migration of Be atoms through the bulk rhodium lattice by r2SCAN (remark: this method missed its lab check) -> energy of substitutional Be above the most favourable Be configuration there 0.00 eV, energy of the Be_Rh–V_Rh pair relative to the most stable Be state there 1.79 eV, energy penalty for Be as an interstitial or interstitialcy relative to its most stable state there 1.32 eV